First-principles data

vdW-DF2 predicts that the tungsten niobium oxide WNbO4 [No. 187] has a density of states within about 0.2 eV of the Fermi level of 0.429 states/eV per atom. optB86b-vdW gives the zirconium hafnium carbide ZrHfC2 [No. 166] a density of states within about 0.2 eV of the Fermi level of 0.147 states/eV per atom.